{"compound": "Ni3PdSe8", "space_group": "C2/m", "method": "r2SCAN+rVV10", "N(EF) [per eV per atom]": 0.32}
{"compound": "YScMg2Ag4", "space_group": "R-3m", "method": "r2SCAN", "N(EF) [per eV per atom]": 0.63}
{"compound": "VPt6Ag", "space_group": "P4/mmm", "method": "r2SCAN", "N(EF) [per eV per atom]": 1.05}
{"compound": "HfZrPd3", "space_group": "C2/m", "method": "r2SCAN", "N(EF) [per eV per atom]": 0.62}
{"compound": "ScPdCu", "space_group": "Cmcm", "method": "r2SCAN", "N(EF) [per eV per atom]": 0.64}
{"compound": "Ti5MoIr6", "space_group": "Immm", "method": "r2SCAN", "N(EF) [per eV per atom]": 0.42}
{"compound": "Zr2Cu", "space_group": "C2/m", "method": "r2SCAN", "N(EF) [per eV per atom]": 0.93}
{"compound": "VNi2Ru", "space_group": "P4/mmm", "method": "r2SCAN", "N(EF) [per eV per atom]": 0.45}
{"compound": "Ca2FeAlAsO3", "space_group": "P4/nmm", "method": "r2SCAN", "N(EF) [per eV per atom]": 0.092}
{"compound": "HfGeS", "space_group": "I4/mmm", "method": "r2SCAN", "N(EF) [per eV per atom]": 0.25}
{"compound": "Pd5Zn", "space_group": "R32", "method": "r2SCAN", "N(EF) [per eV per atom]": 1.35}
{"compound": "Mg3RhIr2Sn3", "space_group": "P-62m", "method": "r2SCAN", "N(EF) [per eV per atom]": 0.44}